DFT results

ZrIrRhNi (space group Pmmm)
functional: SevenNet-l3i5 (machine-learned potential)
remark: without LO-TO splitting
highest-frequency Γ mode without LO–TO splitting: 237 cm⁻¹

CaMg2CdO4 (space group Cmmm)
functional: GGA-PBEsol
shear sound speed (polycrystalline): 4.021 km/s
Θ_D (elastic): 588.4 K

pyrite-type SiN2, [111] axis strained uniaxially by -1%
functional: r2SCAN meta-GGA
cell volume per atom: 7.2 Å³ per atom

tetragonal LiBSiO4 (space group I-4)
functional: HSE06 hybrid DFT
calculated band gap: 8.59 eV

orthorhombic YMoN3 (space group Pmc2_1)
functional: r²SCAN-L
cell volume per atom: 13.0 Å³ per atom

Al4GaP3Se3 (space group Pmm2)
functional: r2SCAN meta-GGA
cell volume per atom: 22.5 Å³ per atom

La4N3 (space group I4/mmm)
functional: DFT-LDA
E_form: -1.36 eV atom⁻¹

trigonal HfMoSe3Te (space group P3m1)
functional: rVV10
E_form: -0.71 eV atom⁻¹